Computed values

At the r2SCAN+rVV10 level, AlPtF$_6$ [C2/m] (on the lattice of PtInF6) (remark: doubtful: the average over energy may be far from the value at the Fermi level itself, and can even change the other way) shows a density of states N(E) averaged over approximately E$_F$ ± 0.2 eV of 0.690 states/eV per atom.

At the LDA level, SnTi$_2$S$_5$Se [P3m1] shows a density of states N(E) averaged over approximately E$_F$ ± 0.2 eV of 0.148 states/eV per atom.

According to HSE, AgRh$_2$Sc$_3$ [P4/mmm] (remark: doubtful) has a density of states N(E) averaged over approximately E$_F$ ± 0.2 eV of 0.293 states/eV per atom.

According to r²SCAN, half-Heusler CuMgSb has a density of states N(E) averaged over approximately E$_F$ ± 0.2 eV of 0.101 states/eV per atom, an isotropically averaged Drude plasma energy of 2.188 eV and a bulk resistivity × MFP, directional mean of 60.55 10⁻¹⁶ Ω m².